## α-cristobalite SiO₂(101) surface with 4.9 single silanol groups per nm², band of the Hf-O stretch of O bonded to C and Hf (mixed with the O-C stretch of CH3 bonded to O; 2 modes per cell) at the reacting site before the step O-Hf(OMe)3* → O-HfH(OMe)2* + H2C=O (earlier: Hf(OMe)4 monomer binds at O-H and loses OMe as MeOH), 1.6 nm² supercell
r²SCAN+rVV10 results
remark: less sure, as it couples to atoms that were held
participation of the named motion in the band: 78 %